HSE06//r²SCAN+rVV10 gives the reaction O(surface) + Cl2(g) → 2 Cl(surface) + 1/2 O2(g) on Cl-substituted β-Ga2O3(010) (rearranged, initially clean, 0.7 O replaced per nm², 2 Cl per replaced O) (1.37 nm² slab cell) (remark: not checked against measurements; a rebuilt layer, which a real surface needn't reach) a cumulative average reaction energy up to this coverage, starting from zero of -2.12 eV.
RPBE//r²SCAN+rVV10 gives the reaction 1/2 Cl2(g) → Cl(surface) on Pt(111) + 7.5 Cl/nm² (adsorbed on the bare surface) (0.80 nm² slab cell) (remark: r2SCAN+rVV10 missed its lab check; r2SCAN+rVV10's magnetism here may be an artefact) a cumulative average reaction energy up to this coverage, starting from zero of -0.74 eV and a mean ΔE_rxn from 5.0 nm⁻² up to this coverage of -0.51 eV.
RPA@PBEsol//r²SCAN+rVV10 gives the reaction HCl(g) → HCl(surface, split or whole) on rearranged configuration of a-SiO2 with surface OH after HCl adsorption at 2.8 molecules/nm² (1.45 nm² slab cell) (remark: not checked against measurements; a rebuilt layer, which a real surface needn't reach; one patch of a glass that a learned potential made) a cumulative average reaction energy up to this coverage, starting from zero of -0.36 eV.
RPBE//r²SCAN+rVV10 predicts that the reaction O(g) → O(surface) on 2×1 dimer-reconstructed (100) face of Si0.5Ge0.5, with one H bonded to each dimer atom, once it has adsorbed 6.5 × 10¹⁴ O cm⁻² (1.23 nm² slab cell) (remark: r2SCAN+rVV10 missed its lab check on metals; a rebuilt layer, which a real surface needn't reach; one random arrangement of the alloy) has a cumulative average reaction energy up to this coverage, starting from zero of -6.07 eV.